crystal; symmetry; case; method; E_form [eV]
Ti7Co6; R-3m; neutral Ti vacancy (6-fold site), 52-atom cell, Co-rich; r²SCAN+rVV10; 2.06